First-principles data

Calculations on the band of the C-H stretch of CH3 bonded to N (the highest in wavenumber of 3 such; one mode per cell) at the reacting site after the step SiMe3(NMe2) → SiMe3* + NMe2* on bare m-HfO2(-111) (in-plane cell area of 1.3 nm²) with rev-vdW-DF2 (remark: not checked against measurements; the product may have lower forms) yield an out-of-plane IR intensity per cell of 0.0 km/mol. With PBEsol, we obtain for the band of the Si-H stretch of SiH bonded to two Ge and Si (mixed with the Si-H stretch of SiH bonded to Ge and two Si; 2 modes per cell) on Si0.5Ge0.5(100)-(2×1), with one H on each dimer atom (1.2 nm² cell) (remark: not checked against measurements; one random arrangement of the alloy) an out-of-plane IR intensity per cell of 61 km/mol. With rev-vdW-DF2, we obtain for the band of the O-H stretch of OH bonded to three In (3 modes per cell) on hydroxylated bixbyite In2O3(111) surface with 3.4 bridging OH/nm² (in-plane cell area of 1.8 nm²) (remark: not checked against measurements) an out-of-plane IR intensity per cell of 44 km/mol. With r2SCAN+rVV10, we obtain for the band of the antisymmetric deformation of CH3 bonded to C (2 modes per cell) at the reacting site after the step O-H* + Si(nPr)(OMe)3 → O-Si(nPr)(OMe)2* + MeOH on a-SiO2 terminated by OH at an areal density of 4.1 nm⁻² (in-plane cell area of 1.5 nm²) (remark: not checked against measurements; one small patch, and a learned potential made the glass; the product may have lower forms) an out-of-plane IR intensity per cell of 4.1 km/mol.